(001)-oriented tetragonal Ti₂Rh surface (I4/mmm), film 14.5 angstroms in thickness by HSE => calculated band gap Eg 0.00 eV; vs experiment: bulk Ti2Rh (phase not stated): band gap = 0 eV (a metal, no gap)
Ag2CuAu3I8 (C2) by GGA-PBEsol => calculated band gap Eg 0.00 eV
trigonal Zr₂Ni₃CuGa₂ (P3m1) by HSE => calculated band gap Eg 0.00 eV
Ge₈Se₃STe₄, two-dimensional (2D) nanosheet by LDA => calculated band gap Eg 0.54 eV
(112̄0)-oriented trigonal Y₂ZnGa₃ surface (P3m1), film 4.3 angstroms in thickness by HSE => calculated band gap Eg 0.00 eV
TiTaO₄, (010) slab, roughly 11 angstroms thick, using the ordered phase's crystallographic axes, outermost oxygen atoms replaced by selenium by PBEsol+DMFT => calculated band gap Eg 0.42 eV
monoclinic Pd₈AuIn₂ (C2/m) by r²SCAN-L => calculated band gap Eg 0.00 eV
rhombohedral HfZrSnSe₆ (R3), two-dimensional (2D) nanosheet, thickness of 2 layers by r²SCAN-L => calculated band gap Eg 0.41 eV